NaSr2Sn3 (Cmcm); r2SCAN+rVV10; plasma frequency anisotropy (ω_p,max − ω_p,min): 2.78 eV
Nd2SbTe3 (Pccm); r2SCAN+rVV10; plasma frequency anisotropy (ω_p,max − ω_p,min): 5.34 eV